Calculated properties

LaCu4Ag2 (I4/mmm) was studied in HSEsol+SOC, where its electronic density of states near the Fermi level (within about 0.2 eV) equals 0.519 states/eV per atom. V2Mn3Al (Cmmm) (+1.6% [100] uniaxial strain) was studied in PET-OMat-S (machine-learned potential) (remark: without LO-TO splitting), where its highest Γ-point phonon frequency equals 385 cm⁻¹. Hg2Zn4TeSSe4 (C2) was studied in DFT (r2SCAN), where its volume per atom equals 25.2 A^3/atom. KLaSn2O6 (Imm2) (on the lattice of KLaTi2O6) was studied in hybrid DFT (HSE06), where its average nearest-neighbor distance equals 2.057 angstrom and its ⟨d_NN⟩ (Sn site, 6-fold coordination) equals 1.982 angstrom. Li4Sr3SnPbN6 (Cm) (constrained to the Li4Sr3SnGeN6 lattice) was studied in DD-r²SCANH, where its computed E_g^dir equals 2.737 eV. Within DFT (PBEsol), Zr2PdAuCu2In2 (P-4m2) (constrained to the Zr2PdNiCu2In2 lattice) is found to have an electronic density of states near the Fermi level (within about 0.2 eV) of 0.206 states/eV per atom. Within r²SCAN+rVV10, TaRhAgCu (F-43m) is found to have an E_form of 0.10 eV/atom. RbPtO6I (P312) (ε_biax = -1.6% in the (11-20) plane) was studied in DFT-LDA, where its computed E_g^dir equals 2.107 eV.